Computed values

ωB97M-V/SMD//B3LYP-D4 with 12 explicit outer waters predicts that the aqueous-phase conversion of [TaO(C3H2O4)(OH)2(H2O)]⁻ to [Ta(C3H2O4)(C3H3O4)(OH)3]⁻ by C3H4O4 with release of H2O (ligand, in any protonation state: malonate) (remark: not checked against measurements, and ωB97M-V/SMD's mean absolute error on binding constants is 2.5 log units) has a log_10 K (25 °C) of 2.7 and a standard Gibbs free energy of reaction at 25 °C of -15.6 kJ mol⁻¹.
DFT-r2SCAN predicts that AlN (F-43m) (in shear on (111) along [1-10], other stresses relaxed) (remark: on a coarse k-mesh that may miss the band edges) has a band gap at the r2SCAN maximum stress of 3.62 eV.
transition-state theory on rev-vdW-DF2//r2SCAN+rVV10 gives the reaction GeH4(g) → GeH3* + H* (dissociative adsorption; GeH3 goes to the In atom and H to the N atom) at two bonded surface atoms (bare In and bare N) on clean InN (10-10) facet (1.61 nm² cell) (remark: r2SCAN+rVV10 missed its lab check on barriers; the saddle may be that of another motion) a log10(rate/s⁻¹) per free site from the gas at 1 Torr, 400 °C of 4.3, a log10(rate/s⁻¹) per free site from the gas at 1 Torr, 550 °C of 4.1, a log10(rate/s⁻¹) per free site from the gas at 1 Torr, 700 °C of 4.0, a log10 of the rate constant in s⁻¹ from an intermediate at 400 °C of 3.5, a log10 of the rate constant in s⁻¹ from an intermediate at 550 °C of 5.2 and a log10 of the rate constant in s⁻¹ from an intermediate at 700 °C of 6.4.
DFT-r2SCAN predicts that Al on Sc's site next to interstitial H in cubic Sc2O3 (Ia-3) (charge +1, on the Sc site with 6 O at 2.12 Å) has a net atomic charge from Bader analysis for one O atom 2.8 Å from the center of the defect of -1.40 e, a net atomic charge from Bader analysis for one Sc atom 2.8 Å from the center of the defect of 2.07 e, a net atomic charge from Bader analysis for one O atom 3.0 Å from the center of the defect of -1.47 e, a net atomic charge from Bader analysis for one Sc atom 3.0 Å from the center of the defect of 2.05 e, an average Bader charge of 2 Sc atoms 3.1 Å from the defect center of 2.08 e and a net atomic charge from Bader analysis for one O atom 3.2 Å from the center of the defect of -1.39 e.
rev-vdW-DF2 gives the reaction Ru(dmbd)(CO)2* → Ru(CO)2* + dmbd* on Al/Ru-terminated RuAl(110) (dmbd: 2,3-dimethylbutadiene) (remark: this method missed its lab check; the saddle is mainly another motion than the bond's breaking) an activation barrier relative to the adsorbed reactant of 1.10 eV.
rev-vdW-DF2//r2SCAN+rVV10 gives the reaction HCl(g) → Cl(surface) + 1/2 H2(g) on Cl-covered Rh(111) at a coverage of 5.4 Cl atoms/nm², starting from the clean surface (0.75 nm² cell) (remark: r2SCAN+rVV10 missed its lab check; r2SCAN+rVV10's magnetism here may be an artefact) a ΔEr averaged over coverage from 0 to this value of -1.24 eV.
DFT-r2SCAN predicts that an H atom (neighbours In at 1.94 Å (which has 5 O), In at 2.08 Å (4 O); nearest O at 2.59 and 2.65 Å) at an O vacancy holding one H (charge 0; as H on metal; the missing O was bonded to 3 In; nearest metals In at 2.0 Å, In at 2.1 Å, Ga at 2.4 Å, In at 2.6 Å and Ga at 3.1 Å) in amorphous InGaZnO_x (In/Ga/Zn molar ratio 2/3/1) (remark: a learned potential made the glass; it may ionize in a larger cell; this form is never the stable one in HSE06) has a site-projected s spin magnetisation (PAW sphere) of 0.012 electrons.
TASK on r2SCAN geometries predicts that GaAs (F-43m) with Pb on 1.56% of the Ga sites (3.4×10²⁰ cm⁻³) (periodic array of neutral dopants, at the undoped r2SCAN lattice, no spin-orbit coupling) (remark: not checked against measurements) has a net magnetisation per impurity atom of 0.86 μB, a local magnetic moment of Pb of 0.14 μB and a magnetic moment μNN on the neighbors of Pb of 0.36 μB.